Calculated properties

1. amorphous InGaZnO4, In atom (neighbours O at 2.11, 2.12 and 2.19 Å; H at 1.98 Å; nearest metal Zn at 2.99 Å; 1.94 Å from the defect) with the most spin in its sphere at an O vacancy holding one H (charge 0; as H on metal; the missing O was bonded to 2 In and 1 Zn; nearest metals In at 1.9 Å, In at 2.2 Å, Zn at 2.4 Å, Ga at 3.4 Å and Ga at 3.6 Å): LAK on r2SCAN geometries (remark: not checked against measurements; a learned potential made the glass; it may ionize in a larger cell; the isotropic part lacks core polarization; this form is never the stable one in HSE06) isotropic ¹¹⁵In hyperfine coupling 5196 MHz, principal ¹¹⁵In hyperfine value (smallest in size) 5122 MHz, principal ¹¹⁵In hyperfine value (middle in size) 5130 MHz, principal ¹¹⁵In hyperfine value (largest in size) 5336 MHz
2. amorphous indium gallium zinc oxide with an atomic ratio of In:Ga:Zn = 2:1:3, In atom (neighbours O at 2.11, 2.19, 2.22, 2.23, 2.24 and 2.35 Å; nearest metal Ga at 3.00 Å; 6.24 Å from the defect) at an O vacancy holding one H (charge 0; as H on metal; the missing O was bonded to 3 In and 1 Zn; nearest metals In at 2.0 Å, In at 2.1 Å, Zn at 2.4 Å, Zn at 3.2 Å and Zn at 3.2 Å): LAK on r2SCAN geometries (remark: not checked against measurements; a learned potential made the glass; it may ionize in a larger cell; the isotropic part lacks core polarization; this form is never the stable one in HSE06) isotropic ¹¹⁵In hyperfine coupling 52.5 MHz, principal ¹¹⁵In hyperfine value (smallest in size) 52.3 MHz, principal ¹¹⁵In hyperfine value (middle in size) 52.4 MHz, principal ¹¹⁵In hyperfine value (largest in size) 52.8 MHz
3. amorphous indium gallium zinc oxide with an atomic ratio of In:Ga:Zn = 2:1:1, In atom (neighbours O at 2.04, 2.13, 2.22, 2.25 and 2.34 Å; nearest metal Zn at 3.11 Å; 4.52 Å from the defect) at an O vacancy (charge +1; the missing O was bonded to 2 In and 2 Zn; nearest metals Zn at 1.8 Å, Zn at 1.9 Å, In at 2.0 Å, In at 2.4 Å and Ga at 3.7 Å): LAK on r2SCAN geometries (remark: not checked against measurements; a learned potential made the glass; it may ionize in a larger cell; the isotropic part lacks core polarization; this form is never the stable one in HSE06) isotropic ¹¹⁵In hyperfine coupling 281 MHz, principal ¹¹⁵In hyperfine value (smallest in size) 275 MHz, principal ¹¹⁵In hyperfine value (middle in size) 276 MHz, principal ¹¹⁵In hyperfine value (largest in size) 292 MHz
4. a-In-Ga-O (cation ratio In:Ga = 1:1), In atom (neighbours O at 2.06, 2.11, 2.12, 2.28 and 2.37 Å; nearest metal In at 3.20 Å; 2.33 Å from the defect) at an O vacancy (charge +1; the missing O was bonded to 2 In and 1 Ga; nearest metals In at 2.1 Å, In at 2.3 Å, Ga at 3.3 Å, In at 3.4 Å and In at 3.6 Å): LAK on r2SCAN geometries (remark: not checked against measurements; a learned potential made the glass; it may ionize in a larger cell; the isotropic part lacks core polarization; this form is never the stable one in HSE06) isotropic ¹¹⁵In hyperfine coupling 411 MHz, principal ¹¹⁵In hyperfine value (smallest in size) 403 MHz, principal ¹¹⁵In hyperfine value (middle in size) 403 MHz, principal ¹¹⁵In hyperfine value (largest in size) 428 MHz
5. amorphous indium gallium zinc oxide with an atomic ratio of In:Ga:Zn = 4:1:1, In atom (neighbours O at 2.11, 2.15, 2.16, 2.17 and 2.20 Å; nearest metal Ga at 3.22 Å; 6.38 Å from the defect) at an O vacancy holding one H (charge 0; as H on metal; the missing O was bonded to 2 In, 1 Ga and 1 Zn; nearest metals Zn at 2.0 Å, In at 2.3 Å, In at 2.3 Å, Ga at 2.3 Å and Ga at 3.3 Å): HSE06 on r2SCAN geometries (remark: not checked against measurements; a learned potential made the glass; it may ionize in a larger cell; this method's Ga and In couplings were 30 to 70% too small in two measured radicals; the isotropic part lacks core polarization; this form is never the stable one in HSE06) isotropic ¹¹⁵In hyperfine coupling 125 MHz, principal ¹¹⁵In hyperfine value (smallest in size) 122 MHz, principal ¹¹⁵In hyperfine value (middle in size) 122 MHz, principal ¹¹⁵In hyperfine value (largest in size) 130 MHz
6. amorphous In-Ga-Zn oxide (In:Ga:Zn = 5:1:3), In atom (neighbours O at 2.11, 2.11, 2.12, 2.14 and 2.15 Å; nearest metal Ga at 3.05 Å; 4.4 Å from the defect) at an O vacancy (charge +1; the missing O was bonded to 3 In and 1 Zn; nearest metals Zn at 1.8 Å, In at 2.1 Å, In at 2.2 Å, In at 2.8 Å and Zn at 3.0 Å): HSE06 on r2SCAN geometries (remark: not checked against measurements; a learned potential made the glass; it may ionize in a larger cell; this method's Ga and In couplings were 30 to 70% too small in two measured radicals; the isotropic part lacks core polarization; this form is never the stable one in HSE06) isotropic ¹¹⁵In hyperfine coupling 227 MHz, principal ¹¹⁵In hyperfine value (smallest in size) 222 MHz, principal ¹¹⁵In hyperfine value (middle in size) 222 MHz, principal ¹¹⁵In hyperfine value (largest in size) 236 MHz
7. amorphous In-Ga-Zn oxide (In:Ga:Zn = 2:3:1), In atom (neighbours O at 2.09, 2.10, 2.10 and 2.25 Å; nearest metal Ga at 3.21 Å; 2.03 Å from the defect) with the most spin in its sphere at an O vacancy holding one H (charge 0; as H on metal; the missing O was bonded to 2 In, 1 Ga and 1 Zn; nearest metals In at 1.9 Å, In at 2.0 Å, In at 2.6 Å, In at 2.8 Å and Ga at 3.4 Å): LAK on r2SCAN geometries (remark: not checked against measurements; a learned potential made the glass; the isotropic part lacks core polarization; this form is never the stable one in HSE06) isotropic ¹¹⁵In hyperfine coupling 1905 MHz, principal ¹¹⁵In hyperfine value (smallest in size) 1851 MHz, principal ¹¹⁵In hyperfine value (middle in size) 1855 MHz, principal ¹¹⁵In hyperfine value (largest in size) 2008 MHz